DFT results

Li adatom on a free-standing 1H-MoTe<sub>2</sub> monolayer with a V_Te2 column vacancy (top and bottom Te of the same column missing), adsorption site, 61-atom periodic sheet / r²SCAN+rVV10 / HOMO energy relative to the vacuum level on the atom's side: -4.46 eV / ε<sub>LUMO</sub> relative to E<sub>vac</sub> on the atom's side: -3.86 eV
short-circuited Ag(111)/HfO<sub>2</sub>(001)/Ag(111) capacitor with a polar Pca2_1 film, 8 cation planes thick, fcc Ag strained to fit the film, abrupt single-domain model, polarization counted from cubic fluorite, planes counted from the interface that the polarization points away from / r²SCAN+rVV10 (remark: not checked against measurements) / mean cation Bader charge q<sub>Bader</sub> in cation plane 1: 2.59 e / mean cation Bader charge q<sub>Bader</sub> in cation plane 2: 2.66 e / mean cation Bader charge q<sub>Bader</sub> in cation plane 3: 2.66 e / mean cation Bader charge q<sub>Bader</sub> in cation plane 4: 2.66 e / mean cation Bader charge q<sub>Bader</sub> in cation plane 5: 2.66 e / mean cation Bader charge q<sub>Bader</sub> in cation plane 6: 2.66 e